N2OCl (R-3m, #166) | LDA | density of states within about 0.2 eV of the Fermi energy 0.568 states/eV per atom